Compound, Space group, Case, Method, Remark, Work function [eV]
MnCo(100) surface, Pmma, 5.8 Å thick, PBEsol, doubtful, 5.3